First-principles data

clean Mo(110) surface, reaction [C12H28NSi]* + MoO2Cl2 → Cl* + [C12H28NSi]MoO2Cl* at a full inhibitor layer of (dimethylamino)dimethyl(octyl)silane (bound by SiMe2(nOct)(NMe2) → SiC12H28N* + ½ H2; 2.6 per nm²), 10 Pa gas pressure, 1.54 nm² cell
functional: transition-state theory on r²SCAN+rVV10
remark: not checked against measurements; from a constrained structure, not a true saddle; the adsorbed precursor is ionized, so this holds only at about one per cell; the product can fall back, so it assumes a further step that takes 1 s; the top may be a constrained point on the way into the layer; with estimated vibrations
log10 of the site-normalised net rate (s⁻¹) at 250 °C, parallel reactions not considered: -8.2
log10 of the site-normalised net rate (s⁻¹) at 400 °C, parallel reactions not considered: -9.4
log10 of the site-normalised net rate (s⁻¹) at 550 °C, parallel reactions not considered: -10.3

amorphous SiO2 with 4.1 OH per nm², reaction O-[C6H15Si]* + Ru(EtCp)2 → O-Ru(EtCp)* + [C6H15Si]EtCp (Ru(EtCp)2 = bis(ethylcyclopentadienyl)ruthenium) at a full inhibitor layer of (tert-butyl)(dimethylamino)dimethylsilane (bound by SiMe2(tBu)(NMe2) + H* → SiC6H15* + C2H7N; 2.1 per nm²), less one molecule per cell,, 1.45 nm² cell, gas at 10 Pa
functional: transition-state theory on ωB97M-V//r²SCAN+rVV10
remark: not checked against measurements; from a constrained structure, not a true saddle; one patch of a glass that a learned potential made; the final products' energy is unknown; the slab has a lower form; with estimated vibrations
log10 of the site-normalised net rate (s⁻¹) at 150 °C, parallel reactions not considered: -54.1
log10 of the site-normalised net rate (s⁻¹) at 250 °C, parallel reactions not considered: -44.4
log10 of the site-normalised net rate (s⁻¹) at 350 °C, parallel reactions not considered: -37.8